- tetragonal Ge<sub>2</sub>SSbTi<sub>2</sub> (001) (space group #129): r²SCAN specific surface energy 0.67 J/m^2
- Zr5Ge3 (space group P63/mcm): r²SCAN V/N 19.9 Å³/atom
- trigonal Na<sub>2</sub>O<sub>6</sub>TeTi (space group #163): r²SCAN net spin moment 0.00 μB per atom
- triclinic Cs<sub>3</sub>GdO<sub>5</sub>Rb<sub>4</sub> (space group #1), interstitial O (O<sub>i</sub>): r²SCAN binding energy of an extra oxygen atom to the host lattice 1.02 eV, volume change on inserting one O atom 15.9 Å3, M<sub>tot</sub>(host cell + one O atom) − M<sub>tot</sub>(host cell) 0.00 μB
- Nb3Ru (space group Pm-3n): r²SCAN formation enthalpy -0.24 eV/atom
- +1.8%-strained AlGa<sub>3</sub>Sb<sub>4</sub>: VASP (mBJ) log₁₀ C<sub>eeh</sub> (direct) -28.88 cm⁶/s, height of the lowest X or L valley 0.0515 eV
- trigonal Al<sub>2</sub>LaSi<sub>2</sub> (space group #164): r²SCAN D<sub>calc</sub> 3.80 g/cc, energy relative to the most stable decomposition products -6 meV atom⁻¹, total DOS at the Fermi energy 0.38 per eV per atom
- hexagonal Al<sub>3</sub>Ir<sub>2</sub>Th (space group #191): r²SCAN computed band-gap energy 0.00 eV
- HfO(TeO3) (space group P21/c): r2SCAN+D4 formation enthalpy -2.45 eV/atom
- rhombohedral Cd<sub>2</sub>Se<sub>8</sub>Zr<sub>3</sub> (space group #166): r2SCAN+rVV10 formation enthalpy -1.20 eV/atom
- orthorhombic CuKPRb (space group #62): HSE computed E<sub>g</sub> (direct) 1.86 eV
- Li2PdSb (space group Fm-3m), (111) surface: r²SCAN (remark: perhaps lowered by a distortion) specific surface energy 0.43 J/m^2
- Cu: the Cu(111) surface with 1 Cl, 2 O and 1 H added, structure adae8d: our DFT code (PBEsol) relative energy (starting structure = 0) -0.84 eV
- tetragonal As<sub>2</sub>O<sub>2</sub>Th<sub>2</sub>Zn (space group #115): r²SCAN computed band-gap energy 0.39 eV
- rhombohedral K<sub>2</sub>O<sub>6</sub>SnTe (space group #146): r²SCAN formation enthalpy -1.67 eV/atom
- brown phase BaCuNd<sub>2</sub>O<sub>5</sub> (001): r²SCAN specific surface energy 1.31 J/m^2